NaFe4Nb3O12 in P1 by r²SCAN+U => density 4.67 g/cm³
LaFe2Ni3 in P6/mmm, hexagonal by r²SCAN => density 7.94 g/cm³, energy above competing phases 50 meV/atom, cohesive energy 4.66 eV/atom, states at Fermi level 0.42 per eV per atom
Ta3Co2B3Te in C2/m by r²SCAN+rVV10 => density 11.44 g/cm³, energy above competing phases 91 meV/atom, cohesive energy 6.82 eV/atom, states at Fermi level 0.36 per eV per atom
Na2MnF5 in P-1 by r²SCAN+U+rVV10 => density 2.94 g/cm³, energy above competing phases 56 meV/atom
Li4OBr2 in I4/mmm, tetragonal by GGA-PBE => density 3.13 g/cm³, cohesive energy 3.43 eV/atom
ordered Hf0.5Zr0.5O in P-6, hexagonal by r²SCAN => density 9.89 g/cm³, energy above competing phases 38 meV/atom, cohesive energy 7.28 eV/atom, states at Fermi level 0.02 per eV per atom
LuHf4N5 in R-3m, rhombohedral by r²SCAN => density 13.44 g/cm³, energy above competing phases 26 meV/atom, cohesive energy 7.31 eV/atom, states at Fermi level 0.26 per eV per atom
KLaCu2As2 in P-3m1, trigonal by r²SCAN => density 5.43 g/cm³, energy above competing phases -10 meV/atom, cohesive energy 3.87 eV/atom, states at Fermi level 0.12 per eV per atom
ordered TlI0.5Br0.5 in R-3m, rhombohedral by r²SCAN+rVV10 => density 6.58 g/cm³, cohesive energy 2.72 eV/atom
Sc2Pt in Pnma by GGA-PBE => density 7.67 g/cm³, energy above competing phases -58 meV/atom, cohesive energy 5.57 eV/atom, states at Fermi level 1.05 per eV per atom
Ca2WPN5 in Pmc2_1, orthorhombic by r²SCAN => density 5.66 g/cm³, cohesive energy 5.42 eV/atom
Li3MgCd2P3 in C2/m, monoclinic by r²SCAN => density 3.57 g/cm³, cohesive energy 2.73 eV/atom
K3TiS4 in P-42_1c, tetragonal by r²SCAN+rVV10 => density 2.15 g/cm³, energy above competing phases 160 meV/atom, cohesive energy 3.83 eV/atom, states at Fermi level 0.62 per eV per atom
Li3Cu2ZnIn2 in I-4m2, tetragonal by r²SCAN => density 5.89 g/cm³, cohesive energy 2.52 eV/atom, states at Fermi level 0.20 per eV per atom
Gd2HfTaN4 in P2/m, monoclinic by GGA-PBE => density 11.75 g/cm³, energy above competing phases 21 meV/atom, cohesive energy 6.88 eV/atom, states at Fermi level 0.33 per eV per atom
Li2MnSiO4 in P1, triclinic by r²SCAN+U => density 3.15 g/cm³, energy above competing phases 22 meV/atom